Calculated properties

Task: estimate the PBEsol result for the (100) surface of LaCoPO (space group P4/nmm) (9.7 Å film).
Answer: net magnetic moment 0.00 μB per atom

Task: estimate the SevenNet-0 (machine-learned potential) result for As_Ge (next to 5 Ge, 2 Mo and 3 Ti) in orthorhombic Ge6 Mo2 Ti1 (space group #21) (1 in 24).
Answer: substitution energy 0.18 eV

Task: estimate the HSE06 result for Lu_Ta in baddeleyite-type TaNO (6.25% Lu).
Answer: calculated widest gap near the Fermi level 1.566 eV, calculated gap between filled and empty levels 0.911 eV, net spin moment of the cell 2 μB and largest spin moment on one atom 0.586 μB
When undoped TaNO (P21/c) is measured, the band gap is 2.5 eV (approximate value).

Task: estimate the mBEEF result for rhombohedral Ag4 In1 (space group #166) (remark: doubtful: it includes the strain energy of another functional's geometry).
Answer: formation energy 0.03 eV per atom